Calculated properties

hexagonal ZnAuHf₄N₂ [P6̄m2]; r2SCAN meta-GGA; ρλ figure of merit along the worst transport axis 67.5 ×10⁻¹⁶ Ω m²
monoclinic Sc₄MnLiS₈ [Cm]; r2SCAN meta-GGA; CBM effective mass 1.30 m_0